NbRuN2 (P-6), at 1.5 GPa
functional: GGA-PBEsol
volume per atom: 10.7 Å³ per atom

WPtS₄ (P2/m)
functional: PBE+D3(BJ)
volume per atom: 18.3 Å³ per atom

ordered CdS₀.₅Se₀.₅ (Pm), uniaxially strained by -1% along [100]
functional: PET-MAD-S 1.6 (machine-learned potential)
volume per atom: 27.0 Å³ per atom

CaFe₂PAs (I4mm)
functional: MACE-MPA-0 (machine-learned potential)
volume per atom: 15.4 Å³ per atom